Calculated properties

- gaseous InS⁺, triplet, cation of: indium monosulfide: ωB97X-D3(BJ) zero-point energy 0.009 eV, vibrational constant ωe 142 1/cm
- gaseous HfMeF⁻, doublet, anion of: fluoro(methyl)hafnium: ωB97X-D3(BJ) zero-point energy 0.917 eV, lowest normal-mode frequency (harmonic) 79 1/cm, harmonic wavenumber of the highest-frequency mode 3096 1/cm
- gaseous [(GaBr3)2]⁺, doublet, cation of: gallium tribromide dimer: ωB97X-D3(BJ) zero-point energy 0.186 eV, lowest normal-mode frequency (harmonic) 44 1/cm, harmonic wavenumber of the highest-frequency mode 385 1/cm
- gaseous SiMe3(vinyl)⁺, doublet, cation of: vinyltrimethylsilane: ωB97X-D3(BJ) zero-point energy 4.120 eV
- gaseous Cu(OH)⁻, doublet, anion of: hydroxocopper: ωB97X-D3(BJ) zero-point energy 0.307 eV
- gaseous VH⁻, quartet, anion of: vanadium monohydride: ωB97X-D3(BJ) zero-point energy 0.082 eV, vibrational constant ωe 1327 1/cm
- gaseous GaH2(NH3)⁺, singlet, cation of: amminedihydridogallium: ωB97X-D3(BJ) zero-point energy 1.439 eV, lowest normal-mode frequency (harmonic) 18 1/cm, harmonic wavenumber of the highest-frequency mode 3554 1/cm
- gaseous RuI(CO)3⁺, singlet, cation of: tricarbonyliodoruthenium: ωB97X-D3(BJ) zero-point energy 0.727 eV, lowest normal-mode frequency (harmonic) 38 1/cm, harmonic wavenumber of the highest-frequency mode 2290 1/cm
- gaseous AlEtCl2, name: dichloro(ethyl)aluminium: ωB97X-D3(BJ) zero-point energy 1.863 eV
- gaseous TiCl(OEt)⁺, doublet, cation of: chloro(ethoxo)titanium: ωB97X-D3(BJ) zero-point energy 1.963 eV
- gaseous ZnH(SH)⁺, doublet, cation of: hydrido(sulfanyl)zinc: ωB97X-D3(BJ) zero-point energy 0.391 eV
- gaseous TaCl(NMe2)⁺, triplet, cation of: chloro(dimethylamido)tantalum: ωB97X-D3(BJ) (remark: a ground state's spin is unsure) zero-point energy 2.265 eV
- gaseous C2F5I⁻, doublet, anion of: pentafluoroiodoethane: ωB97X-D3(BJ) zero-point energy 0.661 eV, lowest normal-mode frequency (harmonic) 56 1/cm, harmonic wavenumber of the highest-frequency mode 1331 1/cm
- gaseous ZrEtCl2⁻, singlet, rearranged, anion of: dichloro(ethyl)zirconium: ωB97X-D3(BJ) (remark: a ground state's spin is unsure) zero-point energy 1.751 eV
- gaseous AlCl2(NEtMe), name: dichloro(ethylmethylamido)aluminium: ωB97X-D3(BJ) zero-point energy 3.136 eV
- gaseous RuCp(dmpd)⁻, doublet, rearranged, anion of: (cyclopentadienyl)(2,4-dimethylpentadienyl)ruthenium: ωB97X-D3(BJ) (remark: the ion is at best metastable) zero-point energy 6.585 eV
- gaseous TiCl2(NEtMe)⁻, triplet, anion of: dichloro(ethylmethylamido)titanium: ωB97X-D3(BJ) zero-point energy 3.023 eV
- gaseous Zr(OH)⁻, triplet, anion of: hydroxozirconium: ωB97X-D3(BJ) zero-point energy 0.298 eV
- gaseous HfCp2⁺, doublet, cation of: bis(cyclopentadienyl)hafnium: ωB97X-D3(BJ) zero-point energy 4.617 eV
- gaseous SnHF⁻, doublet, anion of: fluorohydridotin: ωB97X-D3(BJ) zero-point energy 0.161 eV
- gaseous TeBr2⁻, doublet, anion of: tellurium dibromide: ωB97X-D3(BJ) zero-point energy 0.023 eV
- gaseous Cu(hfac)(vtms)⁻, doublet, anion of: (hexafluoroacetylacetonato)(vinyltrimethylsilane)copper: ωB97X-D3(BJ) zero-point energy 6.009 eV
- gaseous RuMeCl3, name: trichloro(methyl)ruthenium: ωB97X-D3(BJ) (remark: a ground state's spin is unsure) zero-point energy 1.097 eV, lowest normal-mode frequency (harmonic) 97 1/cm, harmonic wavenumber of the highest-frequency mode 3150 1/cm
- gaseous SbH2⁻, singlet, anion of: antimony dihydride: ωB97X-D3(BJ) zero-point energy 0.286 eV
- gaseous GeH2(PH3)⁻, doublet, in loosely held pieces, anion of: dihydrido(phosphine)germanium: ωB97X-D3(BJ) zero-point energy 0.972 eV, harmonic wavenumber of the highest-frequency mode 2473 1/cm
- gaseous GaHCl2⁻, doublet, anion of: dichlorohydridogallium: ωB97X-D3(BJ) zero-point energy 0.222 eV
- gaseous ZnMe(nPr)⁺, doublet, cation of: methyl(propyl)zinc: ωB97X-D3(BJ) zero-point energy 3.446 eV
- gaseous Zr(OiPr)3⁺, singlet, cation of: triisopropoxozirconium: ωB97X-D3(BJ) zero-point energy 8.078 eV
- gaseous LuBr2, name: lutetium dibromide: ωB97X-D3(BJ) zero-point energy 0.032 eV
- gaseous ZrF2Cl2, name: dichlorodifluorozirconium: ωB97X-D3(BJ) zero-point energy 0.181 eV, lowest normal-mode frequency (harmonic) 102 1/cm, harmonic wavenumber of the highest-frequency mode 690 1/cm
- gaseous Hhfac⁺, doublet, cation of: hexafluoroacetylacetone (enol): ωB97X-D3(BJ) zero-point energy 2.078 eV
- gaseous ZrF2(NMe2)2⁺, doublet, cation of: bis(dimethylamido)difluorozirconium: ωB97X-D3(BJ) zero-point energy 4.541 eV